First-principles data

DD-PBE0 on HSE06 geometries gives a La–vacancy defect pair (La_Zr–V_O) in HfZrO4 (hafnium zirconate) (No. 7) (polar orthorhombic phase, Hf and Zr in alternate (001) planes, charge 0, spin 1/2, on the O site with 1 Hf and 2 Zr at a mean 2.11 Å, about C1 symmetry, nucleus: Zr with 6 O at 2.02 to 2.24 Å, 3.58 Å from the atom with the most spin) (remark: the isotropic part is numerically unsure by about 3 MHz; the isotropic part lacks core polarization) an isotropic component of the ⁹¹Zr hyperfine tensor of -39.2 MHz.

r2SCAN on HSE06 geometries predicts that a N–N defect pair (N_O–N_O) in monoclinic zirconium(IV) oxide (charge +3, spin 1/2, on the O site with 3 Zr at a mean 2.09 Å and the O site with 3 Zr at a mean 2.09 Å, about C1 symmetry, nucleus: Zr with 5 O at 2.01 to 2.13 Å and 2 N at 2.30 to 2.36 Å, 2.3 Å from the atom with the most spin) (remark: the isotropic part is numerically unsure by about 3 MHz; the isotropic part lacks core polarization; in a test radical the isotropic part was over 25% off the all-electron value) has an isotropic component of the ⁹¹Zr hyperfine tensor of 19.9 MHz.